formula, space group, system, theory, ground-state partial charge on oxygen from Bader analysis [e], shift in the QTAIM atomic charge of O from its value in the defect-free crystal [e]
monoclinic ZrO2, P21/c, "C on O's site next to interstitial H, charge -1, on the O site with 4 Zr at 2.15 to 2.27 Å, atom: O with 4 Zr at 2.11 to 2.34 Å, 2.7 Å from the defect", DFT (r2SCAN), -1.36, 0.00